According to DFT (LDA), GaAu2La2 (P4/mbm) has a N(E) within ~0.2 eV of EF of 0.754 states/eV per atom.
According to DFT-PBEsol, a thin (010)-oriented layer of AlNiPt2Co2 (approximately 7 Å thick, indexed in the ordered unit cell, with Cu on the outermost Al sites) has a N(E) within ~0.2 eV of EF of 1.157 states/eV per atom, a spin polarization around the Fermi energy of -62.97 % and a largest single-site spin moment (m_max) of 1.867 μB.
According to r²SCAN+D3(BJ), YB2C(100) (Pbam) (film 13.4 angstroms in thickness) has a N(E) within ~0.2 eV of EF of 0.175 states/eV per atom.
At the r²SCAN+SOC level, RhYGe(110) (Pnma) (film 5.4 angstroms in thickness) shows a N(E) within ~0.2 eV of EF of 0.581 states/eV per atom.
According to MS-PBEl, Al3Pd2Nb(101) (P4/mmm) (film 5.6 angstroms in thickness) (remark: doubtful) has a N(E) within ~0.2 eV of EF of 0.566 states/eV per atom.
At the optB88-vdW level, AgAuSb (F-43m) shows a N(E) within ~0.2 eV of EF of 0.344 states/eV per atom and an average Fermi velocity of 9.404 10⁵ m/s.
At the SG4 level, a (11-20) film of InAu2SbBi2 (about 9 Å thick (on the ordered crystal's own axes)) (remark: doubtful) shows a N(E) within ~0.2 eV of EF of 0.488 states/eV per atom.
At the r²SCAN+rVV10 level, CoZrGe(010) (Pnma) (film 7.8 angstroms in thickness) shows a N(E) within ~0.2 eV of EF of 0.768 states/eV per atom.
At the r²SCAN+SOC level, Ag3Cu2Al2 (R3m) shows a N(E) within ~0.2 eV of EF of 0.274 states/eV per atom.
At the DFT (LDA) level, Rh2CaGe2 (P4/nmm) shows a N(E) within ~0.2 eV of EF of 0.454 states/eV per atom.
At the vdW-DF2 level, Cu2Sr3Ba(110) (C2/m) (film 4.2 angstroms in thickness) shows a N(E) within ~0.2 eV of EF of 0.817 states/eV per atom.
At the DFT-HSE06 level, a thin (100)-oriented layer of MoZrHf (thickness: approx. 8 Å) shows a N(E) within ~0.2 eV of EF of 0.916 states/eV per atom.
According to DFT-PBEsol, Sn2Ag2Ba3(010) (C2/m) (film 12.4 angstroms in thickness) has a N(E) within ~0.2 eV of EF of 0.603 states/eV per atom.
According to optB88-vdW, the (110) surface of Zr4PtCu (P4/mmm) (9.3 Å film) has a N(E) within ~0.2 eV of EF of 1.057 states/eV per atom.
At the DFT-PBEsol level, Co5NbTi4(110) (P4/mmm) (film 8.2 angstroms in thickness) shows a N(E) within ~0.2 eV of EF of 0.791 states/eV per atom and a spin polarization around the Fermi energy of 2.78 %.
At the HISS level, Mo4WNb2(100) (Fmm2) (film 6.3 angstroms in thickness) shows a N(E) within ~0.2 eV of EF of 0.735 states/eV per atom.